FeTi2LaO6 (space group R3, no. 146)
functional: DFT (r2SCAN)
average DOS within approximately ±0.4 eV of the Fermi level: 0.443 states/eV per atom
spin polarization near the Fermi level: -86.90 %
maximum local spin moment: 3.517 μ_B

YCo2Ga2 (space group P4/nmm), (100) surface, 6.0 Å film
functional: DFT-PBEsol
surface energy per unit area: 1.7 J m-2

FeNiAu2 (space group P4mm), neutral Au vacancy (next to 8 Au, 1 Fe and 4 Ni), 32-atom cell
functional: DFT-PBEsol
remark: doubtful
net spin magnetic moment per cell: 27.46 μ_B

AgAlO2 (space group Pna21), Au substituting for Ag, 1 in 8
functional: hybrid DFT (HSE06)
length of lattice vector a: 5.517 Å
unit cell dimension b: 6.897 Å
lattice constant c: 5.440 Å
lattice volume change on a per-atom basis: 0.702 %

Ba2ZrTiN4 (space group P4mm), O substituting for N (next to 1 Zr), 1 in 16
functional: r2SCAN+rVV10
remark: doubtful
net spin magnetic moment per cell: 0.456 μ_B
maximum local spin moment: 0.072 μ_B

ordered ScSe0.25S0.75 (space group Pm-3m, no. 221), neutral selenium monovacancy (V(Se)), 32-atom supercell
functional: AM05
average DOS within approximately ±0.4 eV of the Fermi level: 0.603 states/eV per atom

AuRhSr2N (space group P4/mmm, no. 123)
functional: PBEsol+DMFT
largest screened d-shell local moment in the paramagnetic phase: 0.019 μ_B
largest instantaneous d-shell magnetic moment: 1.140 μ_B
quasiparticle mass enhancement 1/Z: 1.045

ordered PbS0.625Se0.375 (space group Pm, no. 6), chlorine on the sulfur site (Cl(S)) (site 2 of 5), on 1 of 10 sublattice sites
functional: DFT (r2SCAN)
substitutional energy: -0.1 eV

Li2RuZr3 (space group P4/mmm, no. 123)
functional: hybrid DFT (HSE06)
average DOS within approximately ±0.4 eV of the Fermi level: 0.760 states/eV per atom

NiVLaP2 (100) surface (space group I-4m2, no. 119), 3.8 Å thin film
functional: hybrid DFT (HSE06)
maximum local spin moment: 2.099 μ_B

AlAg2Mn2S6 (010) surface (space group C2/m, no. 12), 15.2 Å thin film
functional: DFT (r2SCAN)
magnetic moment per atom: 0.6 Bohr magnetons per atom

CBiO3 (space group R-3m, no. 166), two-dimensional structure, 2 monolayers
functional: HISS
ionization potential (IP): 6.0 eV

Ru3Cr (space group P-6m2, no. 187), molybdenum on the chromium site (Mo(Cr)), on 1 of 9 sublattice sites
functional: DFT (r2SCAN)
length of lattice vector a: 2.682 Å
lattice constant c: 8.455 Å
average distance from the impurity site to the 12 nearest atoms: 2.682 Å
lattice volume change on a per-atom basis: 0.838 %

Y5C (space group R-3m, no. 166), neutral carbon monovacancy (V(C)), 24-site supercell, μ_Y at the Y-rich limit
functional: hybrid DFT (HSE06)
remark: doubtful: it includes the strain energy of another functional's geometry
formation enthalpy: 0.5 eV

MgPd7As2Te2 (space group I4/mmm), Si substituting for As, 1 in 4
functional: DFT-PBEsol
average DOS within approximately ±0.4 eV of the Fermi level: 0.414 states/eV per atom

Ca2Na2C3O9 (space group Amm2, no. 38), germanium on the carbon site (Ge(C)) (site 1 of 2), on 1 of 6 sublattice sites
functional: r2SCAN+rVV10
substitutional energy: 1.7 eV

V7Cr (space group I4/mmm), (100) surface, 6.2 Å film
functional: hybrid DFT (HSE06)
average DOS within approximately ±0.2 eV of the Fermi level: 0.973 states/eV per atom

AgLaMgSi2 (space group I-4m2, no. 119), neutral silver on the lanthanum site (Ag(La)), pure-element reservoirs, 25-atom supercell
functional: PET-OMAD-S (machine-learned potential)
formation enthalpy: 3.5 eV

FeCrTl2F6 (space group I4/mmm, no. 139)
functional: PBEsol+DMFT
largest screened d-shell local moment in the paramagnetic phase: 3.916 μ_B
largest instantaneous d-shell magnetic moment: 3.948 μ_B

MgSnGe2O6 (space group C2/c), (001) surface, 5.4 Å film
functional: r2SCAN+rVV10
EA: 2.7 eV

AlNi9Ta2 (space group P4/mmm, no. 123), manganese on the tantalum site (Mn(Ta)), on 1 of 8 sublattice sites
functional: DFT (r2SCAN)
remark: doubtful
average DOS within approximately ±0.4 eV of the Fermi level: 0.450 states/eV per atom

Ga7P2As4Sb (space group Cm, no. 8), neutral phosphorus on the gallium site (P(Ga)) (site 7 of 7), pure-element reservoirs, 42-atom supercell
functional: DFT-PBEsol
formation enthalpy: 2.3 eV

Sr2Rh (space group Fm-3m), (111) surface, 8.3 Å film
functional: DFT-PBEsol
work function: 2.4 eV

RbO2I (space group Cmcm, no. 63)
functional: BLYP
calculated band gap: 0.5 eV